First-principles data

TiSi$_2$ (Fddd), S substituting for Ti in an off-center position, a < b < c by RPBE (remark: not checked against measurements; a lower pair with a displaced host atom isn't counted; only metastable, as the same atoms are lower as a pair) => formation energy relative to that of S's most stable site (extreme Si-rich limit, where a native defect costs no energy) 0.00 eV, formation energy relative to that of S's most stable site (chemical potentials midway between their two extremes) 2.35 eV